First-principles data

monoclinic hafnium oxide, silicon-sulfur pair (Si(Hf)–S(O)), charge -1, spin 1/2, on the O site with 4 Hf at a mean 2.20 Å, about C1 symmetry, nucleus: O with 4 Hf at 2.13 to 2.34 Å, 5.01 Å from the atom with the most spin by HSE06 (remark: this charge is never the stable one) -> ¹⁷O HFC principal value Aii (lowest in magnitude) -6.25 MHz, intermediate-magnitude principal value of the ¹⁷O hyperfine tensor -6.29 MHz, ¹⁷O principal hyperfine coupling constant (largest in magnitude) -11.1 MHz, A_iso^core(¹⁷O) 0.99 MHz